First-principles data

r2SCAN run on tetragonal Ag₂InGaTe₄ (space group I-4), substitutional Ti impurity at the Ga site (TiGa), 1 in 5 finished: total magnetization of the cell = 1 μB, highest spin magnetic moment among all atomic sites = 0.868 μB
r2SCAN run on SiGe (space group Cm), neutral Ge vacancy (next to 1 Ge and 3 Si), 36-atom cell (remark: doubtful) finished: total magnetization of the cell = 0.252 μB, highest spin magnetic moment among all atomic sites = 0.064 μB